ordered CoAl0.5Ga0.5Ge (P21/c), 2 + 2 superlattice
functional: r²SCAN
average distance between Ga and its 10 nearest neighbours: 2.655 angstrom
average distance between Al and its 10 nearest neighbours: 2.637 angstrom